{"compound": "ordered MoSe₀.₂₅Te₁.₇₅", "space_group": "P3m1", "method": "HSE06@PBE", "theoretical band gap [eV]": 0.9}
{"compound": "Li₃SrGaTe₄", "space_group": "P4̄3m", "method": "r2SCAN meta-GGA", "theoretical band gap [eV]": 1.2}
{"compound": "MoSb", "space_group": "P6₃/mmc", "method": "DFT-LDA", "theoretical band gap [eV]": 0.0}
{"compound": "MgCdZn2Se4", "space_group": "Pm", "method": "DFT (PBEsol)", "theoretical band gap [eV]": 1.2}